{"formula": "LaPd2SbAs", "sg": "P4/nmm", "xc": "r²SCAN+SOC", "V/N [Å^3/atom]": 21.3}